## (010) β-Ga2O3 hydroxylated to 5.8 bridging and 5.8 terminal OH/nm², W atom (in F5W; bonded to 5 F, and to O of the surface) of the adsorbed product of the step O-H* + WF6 → O-WF5* + HF, adsorbed at a surface density of 0.73 × 10¹⁴ per cm²
PBEsol ΔSCF on r2SCAN+rVV10 geometries results
remark: not checked against measurements; the product may have lower forms; less sure, as electrons probably drifted into a level that the hole pulls down; less sure for a transition metal in a compound
W 4f7/2 core-level shift with respect to W bound to 6 F atoms in gaseous WF6: -3.35 eV

## fourth transition state in the aqueous cleavage of the Si-N bond of Si(NHSiH3)(NH2)2-NHSiH3 (a cluster model of silicon nitride) by HF2⁻ with NH4⁺, 3 further explicit waters, etchant at 1 mol/L, its parts already together, associative path; at this point: H transfer
ωB97M-V/SMD//B3LYP-D4 results
Si-N Wiberg bond order (bond to the leaving group): 0.53
q_IAO(central Si): 1.80 e
net atomic charge of the leaving N from IAO population analysis: -1.03 e

## w-AlN, complex of a nitrogen monovacancy and a substitutional silicon impurity at the aluminum site, net magnetization 1 μB (q = +3), 0 μB (q = +2), metastable geometry for q = +3
r2SCAN results
remark: one charge is never the lowest (negative U); the pair isn't bound at some charges; one charge would lose its carrier to a band
offset ΔQ of the potential energy curve minima for charge states +3 and +2: 2.72 amu^½ Å
largest atom displacement on changing charge state, +3/+2: 0.40 angstrom

## clean Ta(110), Cl atom (in AlCl2; bonded to Al, and to Ta of the surface) of the adsorbed product of the step AlCl3 → AlCl2* + Cl*, adsorbed at a surface density of 0.81 × 10¹⁴ per cm²
RPBE ΔSCF on r2SCAN+rVV10 geometries results
remark: its lab check passed, but had no case like this; the product may have lower forms
BE(Cl 2p3/2) relative to the Fermi edge with single-line experimental calibration: 198.99 eV